First-principles data

With r2SCAN meta-GGA, we obtain for B in Si(001) under −2.3% strain exposed to Sb at Δμ_Sb = −0.96 eV a Δμ at which the surface clears of -1.01 eV, a distance to the nearest boundary in the phase diagram of 0.050 eV and a ΔE (segregation) of -0.169 eV.